Simulation summary

[PET-MAD-S 1.6 (machine-learned potential)] B2 TiZn (space group Pm-3m), (110) surface, 10.9 Å film: γ_surf = 2.0 J/m2
[PET-OMat-S (machine-learned potential)] Mg3STe2 (space group P-3m1), (11-20) surface, 6.0 Å film: γ_surf = 0.6 J/m2
[PET-MAD-S 1.6+D3(BJ) (machine-learned potential)] tetragonal niobium arsenide (110) surface (space group #109), 7.3 Å film: γ_surf = 2.4 J/m2
[MACE-MPA-0 (machine-learned potential)] monoclinic ordered Hf0.5Ti0.5O2 (100) surface (space group #4), 4.9 Å film: γ_surf = 1.0 J/m2
[DFT-PBE] rutile hafnium oxide (100) surface, 12.1 Å film: γ_surf = 1.2 J/m2
[DFT-PBEsol] Al (space group Fm-3m), (110) surface, 11.4 Å film: γ_surf = 1.1 J/m2 [experiment: Al (Fm-3m): mean surface energy = 1.08 J/m² (at the melting point)]
[DFT-PBE] orthorhombic ordered Hf0.5Zr0.5Si (100) surface (space group #31), 7.5 Å film (remark: doubtful: it includes the strain energy of another functional's geometry): γ_surf = 1.8 J/m2
[PW91] chalcopyrite silver gallium sulfide (110) surface, 8.2 Å film (remark: doubtful: it includes the strain energy of another functional's geometry): γ_surf = 0.4 J/m2
[DFT-PBE] L12 TiZn3 (111) surface, 6.7 Å film (remark: doubtful: it includes the strain energy of another functional's geometry): γ_surf = 1.4 J/m2
[LAK] half-Heusler ScAuSn (110) surface (space group #216), 6.9 Å film (remark: doubtful: it includes the strain energy of another functional's geometry): γ_surf = 1.2 J/m2
[DFT (LDA)] hexagonal close-packed lead (0001) surface, 8.8 Å film: γ_surf = 0.5 J/m2 [experiment: Pb (Fm-3m): mean surface energy = 0.56 J/m² (generally measured just below the melting point)]
[DFT-PBEsol] AuPdSn2 (space group P-3m1), (11-20) surface, 8.5 Å film (remark: doubtful: it includes the strain energy of another functional's geometry): γ_surf = 1.0 J/m2
[DFT-PBEsol] rock-salt zirconium nitride (001) surface, 20.5 Å film: γ_surf = 1.6 J/m2
[PET-OMAD-S (machine-learned potential)] beta-molybdenum disilicide (0001) surface (space group #180), 8.8 Å film: γ_surf = 1.9 J/m2
[DFT-PBEsol] CoAgAs4 (space group P21/c), (010) surface, 12.0 Å film (remark: doubtful: it includes the strain energy of another functional's geometry): γ_surf = 0.6 J/m2
[MACE-MPA-0 (machine-learned potential)] monoclinic Ga3Al2P4As (010) surface (space group #8), 3.9 Å film: γ_surf = 0.7 J/m2
[SCAN] alpha-cristobalite-like carbon dioxide (100) surface, 8.1 Å film (remark: doubtful: it includes the strain energy of another functional's geometry): γ_surf = 0.3 J/m2
[DFT (LDA)] trigonal GaAl2P3 (11-20) surface (space group #156), 7.7 Å film: γ_surf = 1.0 J/m2
[DFT-PBE] rhombohedral ordered LiCl0.75Br0.25 (11-20) surface (space group #166), 3.7 Å film: γ_surf = 0.2 J/m2
[DFT-r2SCAN] cubic Na2PtH6 (111) surface (space group #225), 12.5 Å film: γ_surf = 0.2 J/m2
[DFT-PBEsol] B2 NiMn (110) surface (space group #221), 8.1 Å film: γ_surf = 2.0 J/m2
[PET-OMAD-S (machine-learned potential)] MnP-type nickel monosilicide (001) surface, 11.0 Å film: γ_surf = 2.0 J/m2
[DFT-PBEsol] rhombohedral NaCrSe2 (11-20) surface (space group #166), 3.7 Å film: γ_surf = 0.5 J/m2
[DFT-r2SCAN] Hg2STe (space group R3m), (11-20) surface, 6.6 Å film: γ_surf = 0.2 J/m2
[RPBE] trigonal CdMn3Te4 (10-10) surface (space group #164), 3.7 Å film (remark: not the ground state; doubtful: it includes the strain energy of another functional's geometry): γ_surf = 0.3 J/m2
[PBEsol+D3] CdZn2SSe2 (space group P3m1), (11-20) surface, 4.0 Å film (remark: doubtful: it includes the strain energy of another functional's geometry): γ_surf = 0.6 J/m2
[SevenNet-0 (machine-learned potential)] orthorhombic CoNiB (110) surface (space group #69), 5.3 Å film: γ_surf = 2.3 J/m2
[PET-MAD-S 1.6 (machine-learned potential)] monoclinic PdCu5 (100) surface (space group #12), 6.3 Å film: γ_surf = 1.7 J/m2
[PET-OMat-S (machine-learned potential)] CsCl-type iron rhodium (110) surface, 8.5 Å film: γ_surf = 1.9 J/m2
[DFT-PBEsol] tetragonal YScN2 (110) surface (space group #123), 9.4 Å film: γ_surf = 1.0 J/m2
[DFT-PBE] cubic VPt3 (111) surface (space group #221), 8.9 Å film (remark: doubtful: it includes the strain energy of another functional's geometry): γ_surf = 1.6 J/m2
[DFT-PBEsol] CrCo2Si (space group Fm-3m), (110) surface, 3.9 Å film: γ_surf = 2.4 J/m2